Simulation summary

| Compound | Symmetry | Method | Result |
|---|---|---|---|
| La<sub>2</sub>MnIr<sub>4</sub>Ge<sub>3</sub> | P-4m2 | r²SCAN | lanthanum 5d density of states at the Fermi energy per eV per lanthanum atom 0.74; lanthanum 4f density of states at the Fermi energy per eV per lanthanum atom 0.086; manganese 3d density of states at the Fermi energy per eV per manganese atom 0.37; iridium 5d density of states at the Fermi energy per eV per iridium atom 0.42; germanium 4s density of states at the Fermi energy per eV per germanium atom 0.043; germanium 4p density of states at the Fermi energy per eV per germanium atom 0.43 |
| Hf<sub>3</sub>Pd<sub>12</sub>Al | P4/mmm | r²SCAN | interband imaginary permittivity ε″ at 3 eV 21; interband imaginary permittivity ε″ at 5 eV 7.8 |
| Ca<sub>2</sub>RuZn<sub>2</sub> | Immm | r²SCAN | average QTAIM charge of Ca 1.34 e; average QTAIM charge of Ru -1.45 e; average QTAIM charge of Zn -0.61 e |
| SrMgAgAu2 | I-4m2 | r²SCAN | computed fundamental gap including spin–orbit effects 0.00 eV |
| YMg2Ge | P4/mmm | r²SCAN | small-sphere absorption in water over the 400–700 nm range 15 μm²/μm³; small-sphere absorption in water over the 700–1350 nm range 6.7 μm²/μm³ |
| Ti<sub>2</sub>CrB<sub>6</sub> | P6/mmm | r²SCAN | logarithmic volume derivative of the magnetic moment 1.89; bulk modulus 244 GPa |
| CaMg<sub>2</sub>Sb<sub>2</sub> | P-3m1 | HSE | computed lowest direct bandgap 2.06 eV; computed fundamental gap including spin–orbit effects 1.14 eV; computed smallest direct gap including spin–orbit coupling (SOC) 1.88 eV |
| Y<sub>3</sub>Pd<sub>2</sub>Ga<sub>7</sub> | Cmmm | r²SCAN | plasma frequency 4.39 eV; rms electron group velocity at E<sub>F</sub> 5.97 ×10⁵ m/s; product of electrical resistivity ρ and carrier mean free path λ 16.5 ×10⁻¹⁶ Ω m²; minimum unscreened plasma frequency 2.70 eV; maximum plasma frequency 5.10 eV; ρ × λ (best axis) 12.9 ×10⁻¹⁶ Ω m² |